DFT results

formula & system & theory & remark & reaction barrier measured from the adsorbed reactant [eV] \\
\hline
dissociation of adsorbed (CH$_3$)$_3$CNH$_2$ into CH$_3$C(CH$_2$)(CH$_3$)NH$_2$* and H* on Rh(111) bearing 1.3 hexafluoroacetylacetonate per nm² & 1.57 nm² cell, hfac: hexafluoroacetylacetonate & r2SCAN+rVV10//rev-vdW-DF2 & the same calculation in rev-vdW-DF2 missed its lab check on clean surfaces' barriers; the slab's lower magnetic state isn't used & 0.64 \\